Computed values

[r²SCAN] NbMnCo4 in F-43m, (211) surface plane: surface energy σ = 2.66 J/m2
[r²SCAN] ordered Hf2Cd0.5Zn0.5 in Cmmm, (010) surface plane: surface energy σ = 1.55 J/m2
[r2SCAN+rVV10] Ag2ZnBr2Cl2 in Pmn21, (101) surface plane: surface energy σ = 0.22 J/m2
[r2SCAN+rVV10] Li4CdIn3 in P-4m2, (100) surface plane: surface energy σ = 0.85 J/m2
[r²SCAN] Li2CrO4 (lithium chromate) in Pmn21, (101) surface plane, nonmagnetic calculation: surface energy σ = 0.32 J/m2
[r²SCAN] titanite-type CaAlSiO4F, (100) surface plane: surface energy σ = 0.98 J/m2
[r²SCAN] double perovskite LiSm2OsO6, (100) surface plane: surface energy σ = 1.22 J/m2
[r²SCAN] Sc3InSe6 in R3, (0001) surface: surface energy σ = 0.20 J/m2
[r²SCAN] Mg3OsO6 in R-3, (11-20) surface: surface energy σ = 1.14 J/m2
[r²SCAN] YAl2 in Fd-3m, (331) surface: surface energy σ = 1.42 J/m2
[r²SCAN] Sr3Ga4O9 in Cmm2, (100) surface (remark: may be polar): surface energy σ = 1.41 J/m2
[r²SCAN] Ta6C3N in R3, (01-15) surface plane: surface energy σ = 3.06 J/m2
[r²SCAN] B2 magnesia, (100) surface plane: surface energy σ = 0.65 J/m2; vs expt.: MgO (Fm-3m): surface energy = 1.15 J/m² (single crystal, (100) face, 298 K, in air, cleavage)
[r2SCAN+rVV10] Na2CuAs in Cmcm, (100) surface: surface energy σ = 0.50 J/m2
[r²SCAN] HfNbFe4 in F-43m, (110) surface: surface energy σ = 2.70 J/m2
[r²SCAN] PbBi6O12 in R-3, (14-50) surface (remark: perhaps lowered by a distortion): surface energy σ = 0.26 J/m2
[r²SCAN] SrCa2AlN3 in P21/c, (011) surface plane: surface energy σ = 1.17 J/m2
[r²SCAN] La2MgIn8 in P4/mmm, (001) surface plane: surface energy σ = 0.79 J/m2
[r²SCAN] ZnGeAsP in I212121, (101) surface plane: surface energy σ = 0.83 J/m2
[r2SCAN+rVV10] PrY3S6 in P21/m, (10-3) surface plane: surface energy σ = 0.91 J/m2
[r2SCAN+rVV10] Ca3ZnTe4 in P-43m, (100) surface plane: surface energy σ = 0.43 J/m2
[r²SCAN] KBa3Bi4O12 in Pmm2, (010) surface plane: surface energy σ = 0.62 J/m2
[r2SCAN+rVV10] Cu2HgSiSe4 in I-42m, (101) surface plane: surface energy σ = 0.52 J/m2
[r²SCAN] Pr3Cu4Si4 in Immm, (114) surface plane: surface energy σ = 1.31 J/m2
[r²SCAN] Mg4NiIn in Immm, (001) surface plane, nonmagnetic calculation: surface energy σ = 0.75 J/m2
[r2SCAN+rVV10] Cd2Si2AsP3 in C2, (30-1) surface plane: surface energy σ = 0.92 J/m2
[r2SCAN+rVV10] SiSe2 (silicon diselenide) in I-42d, (101) surface plane: surface energy σ = 0.72 J/m2
[r2SCAN+rVV10] ordered CdTe0.75S0.25 in Pmm2, (100) surface plane: surface energy σ = 0.39 J/m2
[r²SCAN] TiV2GaC2 in P63/mmc, (10-10) surface plane: surface energy σ = 2.10 J/m2
[r²SCAN] Al2Te3 in Cc, (010) surface (remark: perhaps lowered by a distortion): surface energy σ = 0.38 J/m2
[r2SCAN+D4] ScGeTe4 in Cmc21, (041) surface plane: surface energy σ = 0.20 J/m2
[r²SCAN] Ta3MnFe8 in R3m, (0001) surface: surface energy σ = 2.64 J/m2